Calculated properties

Calculations on amorphous Ta₃₉Al₁₄N₄₇ with one added V atom (atom relaxed after insertion at the largest voids, unweighted mean over sites) with r²SCAN (remark: a learned potential made the glass) yield a net Bader charge on V at the saddle point of the lowest-barrier jump of 1.10 e, a QTAIM atomic volume of V at the saddle point of the hop with the smallest migration barrier of 11.3 Å³, a magnetic moment of V at the saddle point of the lowest-barrier hop of 1.70 μB and a nearest-neighbour distance of V at the saddle point of the lowest-barrier hop of 2.01 Å.